DFT results

We ran DFT (r2SCAN) on Fe5Ga (space group Cmmm) (biaxially strained by +1.6% in the (001) plane) and found that its total magnetic moment per atom is 2.19 μB per atom.

When Ca2MnO3 (space group P-3m1) is calculated with DFT (r2SCAN), the total magnetic moment per atom is 0.83 μB per atom.

When Fe2Ni3Pt (space group P4/mmm) is calculated with DFT (r2SCAN), the total magnetic moment per atom is 1.40 μB per atom.

When V2NiPd5 (space group I4/mmm) is calculated with DFT (PBEsol), the total magnetic moment per atom is 0.29 μB per atom.

When PtNi3O6 (space group R3) is calculated with TM, the total magnetic moment per atom is 0.00 μB per atom.

When Tl2MnSnSe4 (space group I-42m) (on the lattice of Tl2MnSnTe4) is calculated with DFT (r2SCAN), the total magnetic moment per atom is 0.00 μB per atom.

We ran r2SCAN+SOC on SrLaNi2N2 (space group P-4m2) and found that its total magnetic moment per atom is 0.17 μB per atom.

We ran mBEEF on RbVCl3 (space group P63/mmc) (remark: not the ground state) and found that its total magnetic moment per atom is 0.60 μB per atom.

When CaFe2S4 (space group I4/m) is calculated with hybrid DFT (HSE06), the total magnetic moment per atom is 0.00 μB per atom.

When Co2MnSb (space group Fm-3m) (using the Co2MnGa cell parameters) is calculated with DFT (r2SCAN), the total magnetic moment per atom is 1.50 μB per atom.

When BaCrO3 (space group Pm-3m) (using the BaMoO3 cell parameters) is calculated with SCAN, the total magnetic moment per atom is 0.40 μB per atom.

When Fe2Al3 (space group I4/mmm) is calculated with DFT (PBEsol), the total magnetic moment per atom is 0.04 μB per atom.

When LaPdMnGe2 (space group I-4m2) (+1% biaxial strain in the (110) plane) is calculated with DFT (r2SCAN), the total magnetic moment per atom is 0.84 μB per atom.

We ran DFT (PBEsol) on hexagonal Co3N and found that its total magnetic moment per atom is 0.63 μB per atom.

We ran N12 on MnSe (space group R-3m) and found that its total magnetic moment per atom is 0.00 μB per atom.

When CaFe2Si2 (space group Fmmm) is calculated with DFT (LDA), the total magnetic moment per atom is 0.29 μB per atom.